Computed values

Crystal & Space group & System & Theory & Remark & Result & expt. \\
\hline
Al4BAs5 & R3m & - & r²SCAN+rVV10 & - & formation energy -0.37 eV per atom & - \\
Sr2TlInBr2Cl4 & P1 & - & vdW-DF-cx & doubtful: it relaxed to a cell whose proportions differ from the given one's by over 8% & mean electron effective mass 1.09 electron masses & - \\
Hf2 Pt1 Se3 Te3 & No. 8 & ε_[010] = -1%, uniaxial & r²SCAN+D3(BJ)-ATM+SOC & - & computed smallest direct gap 0.346 eV & - \\
Ti6In2N & P4/mmm & - & rev-vdW-DF2 & - & computed band gap 0.00 eV & - \\
As2 B1 Ga1 & No. 156 & (0001) plane strained biaxially by +1.2% & TM & doubtful: the cell isn't fully relaxed & volume 18.1 Å³ per atom & - \\
Ag2 Ba1 Te2 & No. 139 & - & PBEsol & - & lowest optical phonon at the zone centre (negative if imaginary) 53.41 cm⁻¹ & - \\
Ag2 Bi1 Cu2 Sb1 & No. 115 & - & r²SCAN-L & - & computed band gap 0.00 eV & - \\
MgY2Cu & P4/mmm & - & HISS & - & computed band gap 0.00 eV & - \\
Al5 As4 Bi3 In2 & No. 160 & ε_[1-100] = +1.6%, uniaxial & HISS & - & computed band gap 0.00 eV & - \\
Al6 B1 Ga1 N8 & No. 115 & - & TM & - & formation energy -1.19 eV per atom & - \\
Co4 Pd1 Pt1 & No. 10 & at the lattice parameters of MnCo4Pd & HSEsol & doubtful: a control may not isolate what it is meant to, or may not be quite as described & net magnetic moment 1.47 μB per atom & - \\
Ru2 Si1 & No. 189 & - & r²SCAN & - & volume 13.4 Å³ per atom & - \\
LaWN3 & Pmc21 & on the lattice of YWN3 & r²SCAN & - & mean distance to the nearest neighbour 1.961 Å; mean distance from the La site to its 8 nearest neighbours 2.591 Å & - \\
Mo1 Ni1 Ti2 & No. 225 & at the lattice parameters of Ti2MoAl & LDA & - & net magnetic moment 0.00 μB per atom & - \\
Ti2NiSi2 & P4/mbm & - & PBEsol & - & volume 13.6 Å³ per atom & - \\
Ti3Pt & Pm-3n & - & MS2 & - & density of states within about 0.2 eV of the Fermi level 1.214 states/eV per atom & - \\
gamma-CuBr & No. 216 & pressure: 2 GPa & MS0 & - & computed smallest direct gap 0.918 eV & CuBr (zincblende, F-43m) at ambient pressure: band gap 3.07 eV (4 K, two-photon absorption) \\
YLuHgO2 & I4mm & - & r²SCAN & without LO-TO splitting & highest zone-center phonon frequency 520 cm⁻¹ & - \\
Au1 In2 Ni3 & No. 191 & - & r²SCAN & - & density 10.05 g/cm³; mean distance to the nearest neighbour 2.591 Å; lattice constant a 5.136 Å; lattice constant c 4.361 Å; mean distance from the Au site to its 6 nearest neighbours 2.568 Å & - \\
Mg4 S1 Se1 Te2 & No. 8 & - & HSEsol & - & volume 28.3 Å³ per atom & - \\
Br1 Na1 O6 Ra2 & No. 225 & at the lattice parameters of NaRa2O6I & r²SCAN & - & lowest optical phonon at the zone centre (negative if imaginary) 85.50 cm⁻¹; birefringence (extraordinary less ordinary index) 0.000 & - \\
Sr2Mn2SnGe & Imma & - & HSE06 & not the ground state; doubtful & volume 27.4 Å³ per atom & - \\
AgMn2TlTe4 & I-42m & - & r²SCAN & - & mean electron effective mass 0.63 electron masses & - \\
Hg3 K3 Rb3 Se2 Te1 & No. 44 & - & r²SCAN & - & mean distance from Se to its 8 nearest neighbours 3.510 Å & - \\